Computed values

A pair made of a substitutional La impurity at the Hf site and a substitutional F impurity at the O site in ferroelectric orthorhombic hafnium(IV) oxide (charge -1, spin 1/2, on the O site with 3 Hf at a mean 2.10 Å, about C1 symmetry, nucleus: Hf with 7 O at 2.06 to 2.22 Å, 3.36 Å from the atom with the most spin) was studied in HSE06 (remark: hardly checked against measurements for such a metal; this charge is never the stable one; the electron may be partly the host's own; the orbital term is left out, and may be large; the isotropic part lacks core polarization), where its A_iso(¹⁷⁷Hf) equals 29.2 MHz and its ¹⁷⁷Hf anisotropic hyperfine parameter b (A∥ = a + 2b) equals -0.89 MHz.